Computed values

With DFT-r2SCAN, we obtain for Ba2Si3O8 (P2_1) (at 300 K) a lattice thermal conductivity κ_L of 1.6 W m-1 K-1, a monoisotopic lattice thermal conductivity of 1.6 W m-1 K-1, a κ_lat (grain size 100 nm) of 1.3 W m-1 K-1, a lattice thermal diffusivity of 0.87 mm²/s, a volumetric heat capacity at constant volume of 1.80 MJ/(m³ K) and an anharmonic linewidth/frequency (heat-capacity-weighted, %) of 3.0. Calculations on Sr2Ag(BO3)2 (C2/m) (at 600 K) with DFT-r2SCAN yield a lattice thermal conductivity κ_L of 1.4 W m-1 K-1, a monoisotopic lattice thermal conductivity of 1.4 W m-1 K-1, a κ_lat (grain size 100 nm) of 1.3 W m-1 K-1, a lattice thermal diffusivity of 0.49 mm²/s, a volumetric heat capacity at constant volume of 2.88 MJ/(m³ K) and an anharmonic linewidth/frequency (heat-capacity-weighted, %) of 7.9. Calculations on Mg6ZnCoO8 (P4/mmm) (at 300 K) with r²SCAN+U yield a lattice thermal conductivity κ_L of 25 W m-1 K-1, a monoisotopic lattice thermal conductivity of 26 W m-1 K-1, a κ_lat (grain size 100 nm) of 11 W m-1 K-1, a lattice thermal diffusivity of 7.4 mm²/s, a volumetric heat capacity at constant volume of 3.37 MJ/(m³ K) and an anharmonic linewidth/frequency (heat-capacity-weighted, %) of 1.3. With r²SCAN+U, we obtain for Ba4CeMn3O12 (R-3m) (at 300 K) a lattice thermal conductivity along the a axis of 2.9 W m-1 K-1, a lattice thermal conductivity along [010] of 2.9 W m-1 K-1 and a κ_L along c of 2.8 W m-1 K-1. With r²SCAN+rVV10, we obtain for InAlSe3 (Cmc2_1) (at 600 K) a lattice thermal conductivity κ_L of 1.5 W m-1 K-1, a monoisotopic lattice thermal conductivity of 1.5 W m-1 K-1, a κ_lat (grain size 100 nm) of 1.1 W m-1 K-1, a lattice thermal diffusivity of 0.93 mm²/s, a volumetric heat capacity at constant volume of 1.58 MJ/(m³ K) and an anharmonic linewidth/frequency (heat-capacity-weighted, %) of 4.7. Calculations on La2CuAlS5 (Cmc21) (at 300 K) with DFT-r2SCAN yield a lattice thermal conductivity κ_L of 1.8 W m-1 K-1, a monoisotopic lattice thermal conductivity of 1.8 W m-1 K-1, a κ_lat (grain size 100 nm) of 1.4 W m-1 K-1, a lattice thermal diffusivity of 1.0 mm²/s, a volumetric heat capacity at constant volume of 1.78 MJ/(m³ K) and an anharmonic linewidth/frequency (heat-capacity-weighted, %) of 2.6. With DFT-r2SCAN, we obtain for CaAl2Ge2O8 (P-3) (at 300 K) a lattice thermal conductivity κ_L of 6.4 W m-1 K-1, a monoisotopic lattice thermal conductivity of 6.4 W m-1 K-1, a κ_lat (grain size 100 nm) of 4.2 W m-1 K-1, a lattice thermal diffusivity of 3.0 mm²/s, a volumetric heat capacity at constant volume of 2.11 MJ/(m³ K) and an anharmonic linewidth/frequency (heat-capacity-weighted, %) of 1.8. With DFT-r2SCAN, we obtain for K2PbO3 (P63/mcm) (at 300 K) a lattice thermal conductivity along the a axis of 4.2 W m-1 K-1, a lattice thermal conductivity along [010] of 4.2 W m-1 K-1 and a κ_L along c of 2.5 W m-1 K-1. Calculations on Cu8O7 (Cm) (at 300 K) with DFT-r2SCAN yield a lattice thermal conductivity κ_L of 9.2 W m-1 K-1, a monoisotopic lattice thermal conductivity of 9.3 W m-1 K-1, a κ_lat (grain size 100 nm) of 6.1 W m-1 K-1, a lattice thermal diffusivity of 3.1 mm²/s, a volumetric heat capacity at constant volume of 2.99 MJ/(m³ K) and an anharmonic linewidth/frequency (heat-capacity-weighted, %) of 2.0. Calculations on SrSi(BO3)2 (R-3) (at 600 K) with DFT-r2SCAN yield a lattice thermal conductivity along the a axis of 7.1 W m-1 K-1, a lattice thermal conductivity along [010] of 7.1 W m-1 K-1 and a κ_L along c of 3.1 W m-1 K-1. With DFT-r2SCAN, we obtain for CuAuGa2O4 (P-6m2) (at 300 K) a lattice thermal conductivity along the a axis of 19 W m-1 K-1, a lattice thermal conductivity along [010] of 19 W m-1 K-1 and a κ_L along c of 22 W m-1 K-1. With DFT-r2SCAN, we obtain for In3GaN4 (Cm) (at 600 K) a lattice thermal conductivity κ_L of 24 W m-1 K-1, a monoisotopic lattice thermal conductivity of 24 W m-1 K-1, a κ_lat (grain size 100 nm) of 12 W m-1 K-1, a lattice thermal diffusivity of 9.0 mm²/s, a volumetric heat capacity at constant volume of 2.65 MJ/(m³ K) and an anharmonic linewidth/frequency (heat-capacity-weighted, %) of 0.83. With r²SCAN+rVV10, we obtain for MgGa2Se2S2 (R-3m) (at 300 K) a lattice thermal conductivity along the a axis of 19 W m-1 K-1, a lattice thermal conductivity along [010] of 19 W m-1 K-1 and a κ_L along c of 2.4 W m-1 K-1. Experiment gives Cu2ZnGeSe4 (phase not stated) a thermal conductivity of 3.21 W/(m K) (300 K). Calculations on kesterite-type Cu2ZnGeSe4 (at 300 K) with DFT-r2SCAN yield a lattice thermal conductivity κ_L of 6.4 W m-1 K-1, a monoisotopic lattice thermal conductivity of 6.5 W m-1 K-1, a κ_lat (grain size 100 nm) of 2.7 W m-1 K-1, a lattice thermal diffusivity of 3.6 mm²/s, a volumetric heat capacity at constant volume of 1.81 MJ/(m³ K) and an anharmonic linewidth/frequency (heat-capacity-weighted, %) of 2.2. With DFT-r2SCAN, we obtain for gamma-BiB3O6 (P2_1/c) (at 600 K) a lattice thermal conductivity along the a axis of 2.9 W m-1 K-1, a lattice thermal conductivity along [010] of 3.1 W m-1 K-1 and a κ_L along c of 2.5 W m-1 K-1. With DFT-r2SCAN, we obtain for Al2S3 (I41/amd) (at 300 K) a lattice thermal conductivity κ_L of 6.1 W m-1 K-1, a monoisotopic lattice thermal conductivity of 6.1 W m-1 K-1, a κ_lat (grain size 100 nm) of 3.6 W m-1 K-1, a lattice thermal diffusivity of 3.2 mm²/s, a volumetric heat capacity at constant volume of 1.90 MJ/(m³ K) and an anharmonic linewidth/frequency (heat-capacity-weighted, %) of 1.5.